First-principles data

* Hf2ZnGa5 (Cmmm): GGA-PBEsol volume 16.5 Å^3/atom